Simulation summary

* Lu$_{5}$RhAu$_{9}$ (I4mm): r²SCAN lowest plasma frequency of any direction 2.65 eV, highest plasma frequency of any direction 3.89 eV, plasma frequency along a 3.89 eV, plasma frequency along b 3.89 eV, plasma frequency along c 2.65 eV, root-mean-square Fermi velocity 4.92 10⁵ m/s
* SrAl$_{2}$Ge$_{2}$ (Pnma): r²SCAN energy of formation -0.4 eV per atom
* LuGaO3 (P63cm), temperature: 300: r²SCAN lattice thermal conductivity in its best direction at 300 K by the Boltzmann equation in r2SCAN 17.21 W/(m K), mean lattice thermal conductivity with one isotope of each element at 300 K by the Boltzmann equation in r2SCAN 15.39 W/(m K), share of the heat-carrying phonons' scattering that is by four-phonon collisions at 300 K by the Boltzmann equation in r2SCAN 3.0 %, free path beyond which half of the heat is carried at 300 K by the Boltzmann equation in r2SCAN 140.1 nm, lattice thermal conductivity along a at 300 K by the Boltzmann equation in r2SCAN 14.25 W/(m K), lattice thermal conductivity along b at 300 K by the Boltzmann equation in r2SCAN 14.25 W/(m K)
* GeAsP (Pbam), temperature: 300: Boltzmann equation in r²SCAN+rVV10 (remark: relaxed again to a volume 9% smaller than its try's) mean lattice thermal conductivity at 300 K by the Boltzmann equation in r2SCAN 15.08 W/(m K), lattice thermal conductivity in its worst direction at 300 K by the Boltzmann equation in r2SCAN 1.93 W/(m K), ratio of the best direction's lattice thermal conductivity to the worst's at 300 K by the Boltzmann equation in r2SCAN 19.81, mean width of the phonons, as a share of their frequency, at 300 K by the Boltzmann equation in r2SCAN 0.38 %, share of the lattice thermal conductivity that is tunnelling between modes at 300 K by the Boltzmann equation in r2SCAN 0.38 %
* Ag3In2V3O12 (Ia-3d): r²SCAN+U computed band gap 2.4 eV
* 2H-molybdenum disulphide, carriers: holes: a model fitted to full electron-phonon transport (PBEsol, on bands fitted to HSE06's) best power factor with holes, as a mean over directions, by a model fitted to full matrix elements 28 μW/(cm K²)
* NaCaHgAlS4 (Pc): GGA-PBEsol computed least direct gap 2.20 eV
* Pd$_{5}$TlAs (P4/mmm): phonons alone in r²SCAN, at 300 K mean free path of electrons at 300 K in r2SCAN 26.6 nm
* Sr$_{2}$MgTeO$_{6}$ (R$\bar{3}$): r²SCAN density-of-states mass of the electrons 0.45 mₑ, density-of-states mass of the holes 7.49 mₑ, electrons' least distance to the next band, among the states near their edge 2.97 eV, electron mass in the lightest direction 0.43 mₑ, electron mass in the heaviest direction 0.48 mₑ, distance from the electrons' edge to the other spin's 0.00 eV
* CaPt$_{2}$AuB (P4mm): r²SCAN shear modulus 54 GPa, Young's modulus 146 GPa
* Sc4ZrAu5 (C2/m): revTPSS net moment 0.0 μB per atom
* LiIn$_{2}$Al$_{3}$S$_{8}$ (Imm2): r²SCAN+rVV10 volume 20 Å³ per atom